We ran MACE-MPA-0 (machine-learned potential) on Ga2Al3Sb4As in Imm2 and found that its elastic-constant Debye temperature T_D is 260.7 K. When ScBi2AlO6 in R3 is calculated with vdW-DF-C09, the elastic-constant Debye temperature T_D is 390.4 K. We ran DFT (PBEsol) on hexagonal diamond Si in P63/mmc and found that its elastic-constant Debye temperature T_D is 619.0 K. In experiments on Si (diamond, Fd-3m), the Debye temperature is 647 K (0 K). When CsMgBi in P4/nmm is calculated with DFT (LDA), the elastic-constant Debye temperature T_D is 145.2 K.